1. Zn at the Σ = 5 (210)[001] symmetric tilt grain boundary in bcc Mo, 1.13 solutes per nm² of boundary: PBEsol (remark: the same calculation in r2SCAN missed its lab check) segregation energy from its most stable site in bulk Mo (negative if bound) (most stable site) -0.56 eV